DFT results

Within DFT-PBEsol, Ti4Co3IrAs4 (space group P-43m) is found to have a shear modulus (Hill average) of 86.34 GPa, a Young's modulus (Hill average) of 223.4 GPa, a highest zone-centre vibration of the computed cell of 332.2 cm⁻¹, an energy of mixing from TiIrAs and TiCoAs in the F-43m structure of 21.89 meV/atom, a Poisson's ratio (Hill average) of 0.294 and a longitudinal speed of sound in a polycrystal of 6.084 km/s.

Within PBEsol+D3(BJ), AsPN2F4 (space group No. 8) is found to have a shear modulus (Hill average) of 7.37 GPa, a Young's modulus (Hill average) of 19.81 GPa, a highest zone-centre vibration of the computed cell of 1118 cm⁻¹, an energy of mixing from PNF2 and AsNF2 in the Cmc21 structure of 11.93 meV/atom and a Poisson's ratio (Hill average) of 0.344.

ordered FeCo2Si0.5Ge1.5 (space group No. 25) was studied in MACE-MPA-0 (machine-learned potential), where its shear modulus (Hill average) equals 67.41 GPa, its Young's modulus (Hill average) equals 179.0 GPa, its highest zone-centre vibration of the computed cell equals 387.8 cm⁻¹, its energy of mixing from FeCo2Ge2 and FeCo2Si2 in the Pmma structure equals 4.675 meV/atom, its Poisson's ratio (Hill average) equals 0.328 and its longitudinal speed of sound in a polycrystal equals 5.805 km/s.

Within SevenNet-l3i5 (machine-learned potential), MnRuRh2Ga2 (space group Cm) is found to have a shear modulus (Hill average) of 49.08 GPa, a Young's modulus (Hill average) of 136.1 GPa, a highest zone-centre vibration of the computed cell of 229.3 cm⁻¹, an energy of mixing from MnRh3Ga2 and MnRu3Ga2 in the Cmmm structure of -11.88 meV/atom, a Poisson's ratio (Hill average) of 0.387 and a longitudinal speed of sound in a polycrystal of 5.160 km/s.

W5Ta2Mo2 (space group No. 71) was studied in EAM (force field), where its shear modulus (Hill average) equals 123.6 GPa, its Young's modulus (Hill average) equals 320.7 GPa, its highest zone-centre vibration of the computed cell equals 229.3 cm⁻¹, its energy of mixing from W5Mo4 and W5Ta4 in the I4/mmm structure equals -19.57 meV/atom, its Poisson's ratio (Hill average) equals 0.297 and its longitudinal speed of sound in a polycrystal equals 5.060 km/s.

Within DFT (r2SCAN), ordered CaSnSe1.5S0.5 (space group No. 139) is found to have a shear modulus (Hill average) of 30.75 GPa, a Young's modulus (Hill average) of 77.67 GPa, an energy of mixing from CaSnS2 and CaSnSe2 in the P4/mmm structure of 4.319 meV/atom, a Poisson's ratio (Hill average) of 0.263, a longitudinal speed of sound in a polycrystal of 4.531 km/s and a transverse speed of sound in a polycrystal of 2.570 km/s.

Within SevenNet-0 (machine-learned potential), ZnN6 (space group No. 5) is found to have a shear modulus (Hill average) of 6.57 GPa, a Young's modulus (Hill average) of 17.67 GPa and a Poisson's ratio (Hill average) of 0.345.

Mn3VCr3Ru (space group Pmmm) was studied in SevenNet-l3i5 (machine-learned potential), where its shear modulus (Hill average) equals 66.82 GPa, its Young's modulus (Hill average) equals 178.3 GPa, its highest zone-centre vibration of the computed cell equals 302.1 cm⁻¹, its Poisson's ratio (Hill average) equals 0.334, its longitudinal speed of sound in a polycrystal equals 5.745 km/s and its transverse speed of sound in a polycrystal equals 2.868 km/s.

Pt5PdNi6 (space group No. 71) was studied in PET-OMat-S (machine-learned potential), where its shear modulus (Hill average) equals 81.39 GPa, its Young's modulus (Hill average) equals 215.7 GPa, its Poisson's ratio (Hill average) equals 0.325, its longitudinal speed of sound in a polycrystal equals 4.589 km/s, its transverse speed of sound in a polycrystal equals 2.335 km/s and its elastic Debye temperature equals 328.9 K.

Within PET-OMAD-S (machine-learned potential), Sc3AsS2 (space group No. 12) is found to have a shear modulus (Hill average) of 57.17 GPa, a Young's modulus (Hill average) of 143.9 GPa, a Poisson's ratio (Hill average) of 0.259, a longitudinal speed of sound in a polycrystal of 6.454 km/s, a transverse speed of sound in a polycrystal of 3.683 km/s and an elastic Debye temperature of 465.1 K.

Within Stillinger-Weber (force field), HgZn3S3Se (space group R3m) is found to have a shear modulus (Hill average) of 27.96 GPa, a Young's modulus (Hill average) of 75.33 GPa, an elastic constant C11 of 123.7 GPa, an elastic constant C12 of 61.52 GPa, an elastic constant C13 of 60.40 GPa and an elastic constant C33 of 127.6 GPa.

RuCo4Cu9 (space group No. 187) was studied in MACE-MPA-0 (machine-learned potential), where its shear modulus (Hill average) equals 56.41 GPa, its Young's modulus (Hill average) equals 151.2 GPa, its elastic constant C11 equals 252.5 GPa, its elastic constant C12 equals 152.7 GPa, its elastic constant C13 equals 86.18 GPa and its elastic constant C33 equals 271.9 GPa.

CoMn2S4 (space group No. 12) was studied in PET-OMat-S (machine-learned potential) (remark: not the ground state), where its shear modulus (Hill average) equals 60.95 GPa, its Young's modulus (Hill average) equals 149.8 GPa, its highest zone-centre vibration of the computed cell equals 373.6 cm⁻¹, its Poisson's ratio (Hill average) equals 0.229, its longitudinal speed of sound in a polycrystal equals 5.874 km/s and its transverse speed of sound in a polycrystal equals 3.484 km/s.

ordered PbS0.2Se0.8 (space group No. 87) was studied in PET-OMat-S (machine-learned potential), where its shear modulus (Hill average) equals 23.11 GPa, its Young's modulus (Hill average) equals 59.25 GPa, its elastic constant C11 equals 97.47 GPa, its elastic constant C12 equals 25.55 GPa, its elastic constant C13 equals 12.87 GPa and its elastic constant C33 equals 110.2 GPa.

Within PET-OMat-S (machine-learned potential), Zr2MoGe2 (space group No. 127) is found to have a shear modulus (Hill average) of 92.69 GPa, a Young's modulus (Hill average) of 229.7 GPa, an elastic constant C11 of 266.3 GPa, an elastic constant C12 of 110.3 GPa, an elastic constant C13 of 88.48 GPa and an elastic constant C33 of 223.5 GPa.

HgPbO3 (space group No. 148) was studied in MACE-MPA-0 (machine-learned potential), where its shear modulus (Hill average) equals 14.14 GPa, its Young's modulus (Hill average) equals 40.38 GPa, its elastic constant C11 equals 169.7 GPa, its elastic constant C12 equals 99.57 GPa, its elastic constant C13 equals 60.03 GPa and its elastic constant C33 equals 105.4 GPa.